amorphous In-Ga oxide (In:Ga = 1:5), O atom (bonded to 4 Ga; 2.54 Å from the defect) at interstitial H (charge +1; as a hydroxyl; nearest metals Ga at 2.4 Å, Ga at 2.5 Å, In at 2.5 Å, Ga at 2.8 Å and Ga at 2.9 Å) by HSE06 on r2SCAN geometries (remark: such values missed their lab check; a learned potential made the glass) -> ¹⁷O NMR quadrupolar coupling parameter C_Q 2.94 MHz
indium gallium zinc oxide (P2/m, no. 10), gallium–oxygen divacancy (VGa–VO), ordered cation arrangement, O site bonded to 2 Ga and 2 Zn at 1.99 Å on average, net magnetization 2 μB (q = +1), 1 μB (q = 0) by DD-r2SCAN + one-dimensional multiphonon theory with HSE06 coupling (remark: one charge is never the lowest (negative U); from an extrapolated curve; near or past the s-wave limit, so it only shows fast capture; such values missed their lab check badly, and real capture can be far faster) -> direct multiphonon-emission cross section for valence-band hole capture at room temperature, q = 0 3.5e-15 cm²
the reaction Ir(EtCp)(cod)(g) + AlH3(N(CH3)3)(g) → IrAl(s) + cyclo[C(CHCH3)CHCHCHCH](g) + 5 C2H4(g) + HCN(g) + 2 H2(g), cod: 1,5-cyclooctadiene by ωB97M(2) with measured sublimation enthalpies and rev-vdW-DF2's formation energy of the solid (remark: the same calculation in ωB97M-V missed its lab check) -> Δ_rH(298 K) 4.07 eV
amorphous MgAl₂O₄ network, reaction Al-O + H2O → Al-OH + H-O of one molecule with one Al-O bond, at a representative 1.91 Å Al–O bond, attacked Al coordinated by 6 O, leaving O by 3 Al and 1 Mg at 91°, 95° and 166° to the bond by r2SCAN+rVV10 (remark: not checked against measurements; a learned potential made the glass; other bonds change too; the search is unsure in glasses with a metal) -> E(pre-reaction complex) − E(empty glass) − E(free molecule) -0.63 eV
pyrrole adsorbed on α-cristobalite SiO2(101) with 4.9 single silanols per nm², adsorbed as the whole molecule, 0.61 per square nanometre by r2SCAN+rVV10 -> net atoms-in-molecules (Bader) charge on the adsorbate 0.05 e, vacuum level shift ΔE_vac due to adsorption -0.06 eV
SiH₃F* → SiH₂F* + H* on Mo(110) by RPBE//rev-vdW-DF2 (remark: not checked against measurements) -> energy of reaction with all species adsorbed separately -0.36 eV
reaction Ru(CO)* → Ru* + CO* on Ru(0001) precovered with 9.8 CO per nm², periodic surface cell of 1.02 square nanometres by optB88-vdW//rev-vdW-DF2 (remark: the same calculation in rev-vdW-DF2 missed its lab check on clean surfaces' barriers; an adsorbed state may be short-lived; only an estimate, as no saddle converged) -> reaction barrier measured from the adsorbed reactant 0.14 eV
PH3 adsorbed on amorphous HfO2 with 6.7 OH per nm², coverage 0.84 per nm², intact by ωB97M-V//r2SCAN+rVV10 (remark: not checked against measurements; one small patch, and a learned potential made the glass) -> adsorption energy, negative when adsorption is favourable -0.61 eV